* Zr2TaSi2 (space group P4/mbm): linear response in r2SCAN e-ph coupling parameter λ from the r²SCAN meta-GGA 0.18